Simulation summary

Task: estimate the r2SCAN result for Mn3Co4Ge (space group I4/mmm).
Answer: D_calc 8.55 g cm⁻³, energy relative to competing phases 37 meV per atom, cohesive energy 4.25 eV/atom and total density of states (TDOS) at E_F 0.63 per eV per atom